DFT results

Formula & System & Method & Remark & Strain-induced energy change ΔE from the zero-stress state [meV per formula unit] & avg. in-plane stress (tensile +, compressive −) [GPa] & Strain applied to the film plane via the basal-plane lattice parameter (tension positive) [%] & in-plane strain εc imposed through lattice constant c (tensile > 0) [%] \\
\hline
rutile-phase TiO2 & (111) film strained 25% of the way to the lattice of WO2, space group C2/c & PBEsol & not checked against measurements & 7.2 & 2.8 & 1.62 & -1.45 \\